First-principles data

crystal  symmetry  case  method  substitution energy [eV]
orthorhombic TiTaAl4  Amm2  gallium incorporated on the aluminum sublattice (site 3 of 4), 1 in 24  DFT-PBE  0.14